Calculated properties

olivine-type sodium tetrafluoroberyllate was studied in r²SCAN, where its Pugh's ratio B/G equals 1.90, its longitudinal acoustic velocity equals 5.36 km/s, its vt equals 2.98 km/s, its vm equals 3.32 km/s, its ΘD equals 429 K and its minimum lattice thermal conductivity equals 1.2 W/(m·K).